First-principles data

Crystal  Case  Functional  Remark  Bader atomic charge Q of the attacked tungsten centre [e]  Bader charge on the leaving O atom [e]  Bader effective charge of the F atom originating from the molecule [e]  Partial charge (Bader) on the transferred H [e]
amorphous WO3  reaction W-O + HF → W-F + H-O of one molecule with one W-O bond, at one 1.93 Å bond picked as typical, with the attacked W bonded to 6 O, and the leaving O to 2 W at an angle of 109° to the bond, in the product  r2SCAN+rVV10  a learned potential made the glass; its cells are open ones, with large voids; the attacked bond doesn't fully break  3.15  -1.22  -0.59  0.69